Crystal; Space group; System; observed; Method; Remark; Result
C4H8N2S2; C2/c; -; -; HISS; -; electron effective mass m* 1.02 mₑ
Ba2In2P2O; I4/mmm; -; -; r²SCAN; -; calculated bandgap 0.00 eV
MnNi5; P-62m; -; -; MEAM (force field); -; "C44 68.15 GPa; Voigt-Reuss-Hill Poisson ratio ν_VRH 0.309; longitudinal wave velocity of the polycrystalline aggregate 5.827 km/s; shear sound speed (polycrystalline) 3.064 km/s; θD from the mean sound velocity 455.9 K"
PbGeAs2; I-42d; -; -; GGA-PBEsol; -; atomic volume 25.3 Å³/atom
Pb2ZrHfO6; P4mm; -; -; DFT-LDA; -; electron effective mass m* 0.32 mₑ
gamma-MnS; P63mc; at p = 4.5 GPa; MnS (wurtzite, P63mc) at ambient pressure: ordered moment = 5 μB (for Mn); WC; "not the ground state; doubtful: differences from other cells or methods may come from unequal k-meshes, smearings or other settings"; "maximum local spin moment 3.855 μB; magneto-crystalline anisotropy energy per atom (positive values indicate an easy axis) 0.015 meV/atom; magnetocrystalline anisotropy constant K (K > 0 for an easy axis) 0.125 MJ/m³; orbital magnetic moment of the most magnetic element 0.022 μB"
Ag3Pd3InSb; Imm2; -; -; HSE; -; atomic volume 17.7 Å³/atom
FeIr6Cu; P4/mmm; -; -; SOGGA; doubtful; atomic volume 13.3 Å³/atom
Co5Ni3Fe2; Amm2; -; -; SevenNet-0 (machine-learned potential); -; atomic volume 10.8 Å³/atom
NbMnAs; P-62m; -; -; GGA-PBEsol; "not the ground state; doubtful: the cell's symmetry or starting geometry may have kept it from a lower structure"; net spin moment 0.47 Bohr magnetons per atom
Ca8Co; Fm-3m; uniaxially strained by +1.5% along [110]; -; HSE12s; -; atomic volume 39.5 Å³/atom
LiAsO2; P4/nmm; -; -; TPSS; -; "hole effective mass (harmonic mean over directions) 0.430 mₑ; median optical transition energy 3.816 eV"
AlB2; P6/mmm; sheared by +1.2% between the [11-20] and [1-100] axes; -; TPSS; -; DOS within ~0.2 eV of EF 0.123 states/eV per atom
WCo4Ga3; P4/mmm; -; -; GGA-PBEsol; -; "Voigt-Reuss-Hill Poisson ratio ν_VRH 0.318; longitudinal wave velocity of the polycrystalline aggregate 5.621 km/s; shear sound speed (polycrystalline) 2.907 km/s; θD from the mean sound velocity 426.4 K"
MnCoF6; R-3; -; -; r²SCAN; "not the ground state; doubtful"; hole effective mass (harmonic mean over directions) 4.894 mₑ
Y2Hf2Ni3; R-3m; -; -; r²SCAN; -; atomic volume 20.1 Å³/atom
FeSbO4; I41/a; at 6 GPa; -; r2SCAN+rVV10; -; maximum local spin moment 3.970 μB
MnPt2Sn; Fm-3m; -; -; MS2; doubtful: it includes the strain energy of another functional's geometry; enthalpy of formation -0.44 eV atom⁻¹
AgCu4In3; P3m1; -; -; r²SCAN; -; enthalpy of formation 0.22 eV atom⁻¹
Ba2AlNbO6; Fm-3m; under biaxial strain of +1% in the (111) plane; -; mBEEF; -; calculated lowest direct bandgap 3.498 eV
Cs2UO4; I4/mmm; -; -; GGA-PBEsol; -; εs 12.4
2H-ZnSe; -; -; -; WC; doubtful: it includes the strain energy of another functional's geometry; total energy with respect to the NaCl-type structure -253.3 meV/atom
HgCN2; P21/c; under biaxial strain of -1% in the (001) plane; -; HSE; -; calculated bandgap 3.06 eV
SnMoSe4; Cm; -; -; HSE; -; DOS within ~0.2 eV of EF 0.281 states/eV per atom
CrHgO2; R-3m; parallel spin alignment; -; HSE; -; maximum local spin moment 2.544 μB
Zr2VN3; Immm; uniaxially strained by +1% along [100]; -; GGA-PBEsol; -; "distance from zirconium to the furthest atom in its first coordination sphere 2.272 Å; ⟨ε⊥⟩ -0.273 %"
C6H18Cr2N12; R-3; uniaxially strained by -0.8% along [1-100]; -; r²SCAN; -; net spin moment 0.16 Bohr magnetons per atom
Ge6SnSSe6; R3m; -; -; MACE-MPA-0 (machine-learned potential); -; enthalpy of formation -0.24 eV atom⁻¹
C34H16; P21/c; -; -; r2SCAN+rVV10; -; calculated bandgap 1.46 eV
SbSeBr; P3m1; P3m1 ordering, 12% unlike pairs; SbSeBr (SbSI type, Pnma): band gap = 1.84 eV; rev-vdW-DF2; -; calculated bandgap 0.00 eV
MgS; P63mc; starting from the P63mc structure; MgS (Fm-3m): formation enthalpy = -1.8 eV/atom (298 K); HSE; -; enthalpy of formation -1.55 eV atom⁻¹
scheelite LuVO4; -; sheared by +2.25% between the [001] and [100] axes; -; r²SCAN; -; "avg. NN distance rNN 1.822 Å; shortest bond length from V to its first coordination sphere 1.726 Å; distance from vanadium to the furthest atom in its first coordination sphere 1.732 Å"